Simulation summary

## Sc2AgAl in P4/mmm, tetragonal
vdW-DF2 results
lowest q = 0 optical phonon frequency ν_opt (minus sign if imaginary): 105.8 1/cm

## ScCu4Ga in F-43m, cubic
HSE06 results
bulk modulus B: 116 GPa

## Cu3Ir4Ga2 in P-3m1, trigonal
HISS results
calculated bandgap energy: 0.00 eV

## Al2Si2O7 in C2/m, monoclinic
r²SCAN+D3(BJ)-ATM results
average high-frequency dielectric constant: 2.890
isotropically averaged refractive index n(λ → ∞): 1.700
lab value: Al2Si2O7 (high-pressure phase): refractive index = 1.757 (at 589 nm, mean index, synthesised above about 100 kbar, possible OH content)

## V2NbFe in P4/mmm, tetragonal
r2SCAN results
remark: doubtful
total magnetic moment per atom: 0.05 Bohr magnetons per atom

## ScCu2Ga3 in P6/mmm, hexagonal
PBEsol results
lowest q = 0 optical phonon frequency ν_opt (minus sign if imaginary): -49.61 1/cm

## Ti5TaIr2 in P-4m2
SevenNet-l3i5 (machine-learned potential) results
bulk modulus B: 197 GPa

## PbN3Cl in P21/m, monoclinic
r2SCAN results
formation energy: -0.14 eV/atom